Computed values

Crystal & Symmetry & System & Method & Remark & Energy relative to the C2/m order with 53% unlike pairs [meV/atom] \\
\hline
ordered TiS0.8Se1.2 & C2/m & C2/m ordering, 23% unlike pairs & TM & doubtful: it includes the strain energy of another functional's geometry & 1.820 \\